{"formula": "CN/3C-SiC(111) (C face, ε = −2.3%)", "xc": "PBEsol", "grafting reaction energy [eV per site]": 0.902}
{"formula": "Si(111) surface with 2/3 ML of H and 1/3 ML of Cl at a strain of +0.7%", "xc": "VASP (PBE)", "grafting reaction energy [eV per site]": -0.219, "ionisation potential [eV]": 5.16, "electron affinity (EA) [eV]": 4.63}
{"formula": "hydrogen-terminated (111) diamond surface", "xc": "Our DFT code (LDA)", "grafting reaction energy [eV per site]": 0.000, "electron affinity (EA) [eV]": -0.553}
{"formula": "(111) silicon face of cubic SiC strained by +1.7% with two-thirds of its sites occupied by fluorine and the rest by chlorine", "xc": "PBEsol", "grafting reaction energy [eV per site]": -0.960}
{"formula": "silicon-face (111) surface of cubic SiC with fluorine on two-thirds of its sites and bromine on one-third", "xc": "PBEsol", "grafting reaction energy [eV per site]": -0.919}
{"formula": "Ge(111) surface with 2/3 ML of F and 1/3 ML of H at a strain of −1.5%", "xc": "VASP (PBE)", "grafting reaction energy [eV per site]": -0.181, "ionisation potential [eV]": 6.12, "electron affinity (EA) [eV]": 6.03}
{"formula": "C-terminated 3C-SiC(111) surface functionalized with a 1:1:1 CN/F/P monolayer at a strain of +1%", "xc": "PBEsol", "grafting reaction energy [eV per site]": 0.505}
{"formula": "Si(111) terminated with 1/3 ML each of CH3, Cl and H at +2.5% strain", "xc": "Our DFT code (LDA)", "grafting reaction energy [eV per site]": -0.181, "ionisation potential [eV]": 4.80, "electron affinity (EA) [eV]": 4.50}
{"formula": "Si-polar (111) surface of zinc-blende SiC with a mixed monolayer (⅓ CCH, ⅔ H) under an applied strain of −2%", "xc": "VASP (PBE)", "grafting reaction energy [eV per site]": -0.0307}
{"formula": "CN on the Si face of 3C-SiC(111) at −3% strain", "xc": "Our DFT code (LDA)", "grafting reaction energy [eV per site]": 0.285, "ionisation potential [eV]": 10.6, "electron affinity (EA) [eV]": 9.52}
{"formula": "Si(111) with mixed H/P/SH termination (1/3 ML each) under +0.5% strain", "xc": "PBEsol", "grafting reaction energy [eV per site]": -0.137}